At the r²SCAN+U+rVV10 level, Mg4Co8Si16O39(CN)F9 [P1] shows a bulk modulus of 38 GPa.

According to r²SCAN, Ti₂SiAs [#63] has a bulk modulus of 129 GPa.

According to r²SCAN, alpha-calcium pentafluoroaluminate has a bulk modulus of 86 GPa.

At the r²SCAN level, Zn₂InAsN₄ [#121] shows a bulk modulus of 165 GPa.

According to r²SCAN, AlBN2 [I-42d] has a bulk modulus of 279 GPa.

According to r²SCAN, Ti₃ON₃ [#217] has a bulk modulus of 176 GPa.

At the r²SCAN level, B3O3N [Cm] shows a bulk modulus of 73 GPa.

According to r²SCAN, FeCoAl₄ [#22] has a bulk modulus of 144 GPa.

At the r²SCAN+rVV10 level, LiTlBr₄ [#82] shows a bulk modulus of 12 GPa.

Measurements on CoO (cubic, Fm-3m) find a bulk modulus of 185 GPa (polycrystal, 293 K). At the r²SCAN+U level, zinc blende cobalt(II) oxide shows a bulk modulus of 144 GPa.

According to r²SCAN, Ru₄O₉ [#15] has a bulk modulus of 203 GPa.

At the r²SCAN level, Mn2TiAl [Fm-3m] shows a bulk modulus of 73 GPa.

At the r²SCAN+D4 level, TeS [P3121] shows a bulk modulus of 18 GPa.

According to r²SCAN, HfVF₆ [#148] has a bulk modulus of 7 GPa.

At the r²SCAN level, Mn₂Co₃Ir [#156] shows a bulk modulus of 166 GPa.

According to r²SCAN+rVV10, C15 NbCo₂ has a bulk modulus of 217 GPa.